[PBEsol] fcc niobium metal: density of states within about 0.2 eV of the Fermi level = 1.471 states/eV per atom, mean Fermi velocity = 5.229 10⁵ m/s
[AM05] Au4 Cu5 Hf1 (C2/m, no. 12): density of states within about 0.2 eV of the Fermi level = 0.330 states/eV per atom
[PBEsol] Pd1 Pt2 Si4 (R3̄m, no. 166), lattice parameters set to PdNi₂Si₄ values: density of states within about 0.2 eV of the Fermi level = 0.263 states/eV per atom
[r2SCAN+rVV10] Ba1 P2 Rh2 (I4/mmm, no. 139): density of states within about 0.2 eV of the Fermi level = 0.663 states/eV per atom
[TPSS] MgLaAgGa2 (I-4m2), on the lattice of MgLaAgSi2: density of states within about 0.2 eV of the Fermi level = 0.469 states/eV per atom
[optB86b-vdW] Se2 Ta1 Te2 Zr1 (P3̄m1, no. 164), under 1 GPa pressure: density of states within about 0.2 eV of the Fermi level = 0.487 states/eV per atom
[TASK] C1 Si4 (I4₁/amd, no. 141): density of states within about 0.2 eV of the Fermi level = 0.067 states/eV per atom
[HLE17] Au1 Sr4 Zn3 (Pmm2, no. 25), ε_biax = -3% in the (001) plane: density of states within about 0.2 eV of the Fermi level = 0.757 states/eV per atom
[LDA] Ge1 P1 Sb2 Sc4 (P3̄m1, no. 164): density of states within about 0.2 eV of the Fermi level = 0.365 states/eV per atom
[PBEsol] Mo1 Ni3 Pt4 (I4/mmm, no. 139): density of states within about 0.2 eV of the Fermi level = 1.352 states/eV per atom
[HSE06] Be2 Mg2 Te5 Zn1 (R3m, no. 160): density of states within about 0.2 eV of the Fermi level = 0.143 states/eV per atom
[optB88-vdW] Pd2 S1 (P6₃/mmc, no. 194): density of states within about 0.2 eV of the Fermi level = 0.594 states/eV per atom
[PBEsol] Ag1 O1 Y3 (P4/mbm, no. 127), lattice parameters set to Y₃CuO values: density of states within about 0.2 eV of the Fermi level = 0.708 states/eV per atom
[PBEsol] TaRu2In (Fm-3m), +6.75% shear strain between [110] and [001] (remark: doubtful: the average over energy may be far from the value at the Fermi level itself, and can even change the other way): density of states within about 0.2 eV of the Fermi level = 0.120 states/eV per atom
[PBEsol] C3 Y2 Zr1 (P3̄m1, no. 164): density of states within about 0.2 eV of the Fermi level = 0.601 states/eV per atom
[r2SCAN] In1 Pd6 Te1 (P4/mmm, no. 123), under uniaxial strain of -1% in the [110] direction: density of states within about 0.2 eV of the Fermi level = 0.467 states/eV per atom, energy relative to the unstrained cell = 0.688 meV/atom, uniaxial stress, positive in tension = -1.404 GPa
[r2SCAN] Hf2Si3C2Ge3 (R3m): density of states within about 0.2 eV of the Fermi level = 0.445 states/eV per atom
[LDA] W2VS4Te2 (P3m1): density of states within about 0.2 eV of the Fermi level = 0.426 states/eV per atom
[LDA] NbTa (Cmmm), on the lattice of NbMo: density of states within about 0.2 eV of the Fermi level = 1.340 states/eV per atom, mean Fermi velocity = 5.612 10⁵ m/s
[WC] Ir7 Sn1 (Fm3̄m, no. 225) (remark: doubtful): density of states within about 0.2 eV of the Fermi level = 0.800 states/eV per atom
[vdW-DF-cx] Ti2Rh (I4/mmm): density of states within about 0.2 eV of the Fermi level = 0.484 states/eV per atom, mean Fermi velocity = 4.026 10⁵ m/s
[r2SCAN] Ca6 O1 Sc2 (Fm3̄m, no. 225): density of states within about 0.2 eV of the Fermi level = 1.417 states/eV per atom
[MS-PBEl] ordered Cd₀.₄Hg₀.₆S₀.₄Te₀.₆ (Imm2, no. 44): density of states within about 0.2 eV of the Fermi level = 0.392 states/eV per atom
[HSE06+D3(BJ)] S5 Te1 V1 W2 (P3m1, no. 156), lattice parameters set to W₂ZrS₅Te values: density of states within about 0.2 eV of the Fermi level = 0.061 states/eV per atom, spin polarisation near the Fermi level = 53.32 %, largest spin moment on one atom = 1.218 μB